Rb2PdF5 (P4/mmm); hybrid DFT (HSE06); lowest q = 0 optical phonon frequency ν_opt (minus sign if imaginary): 46.52 1/cm
AgI (Fm-3m); AFQMC; compression modulus: 41 GPa; vs measured: bulk modulus = 26 GPa (B1, 298 K, high-pressure phase, extrapolated to zero pressure, Birch-Murnaghan fit with K0' assumed 5.4, high-pressure X-ray diffraction)
Zn4Si3GeN8 (P1), at 1.5 GPa; DFT (PBEsol) (remark: without LO-TO splitting); highest-frequency Γ mode without LO–TO splitting: 902 1/cm
Sc3Sn (P63/mmc), cell parameters taken from Ti3Sn; DFT (r2SCAN) (remark: without LO-TO splitting); highest-frequency Γ mode without LO–TO splitting: 324 1/cm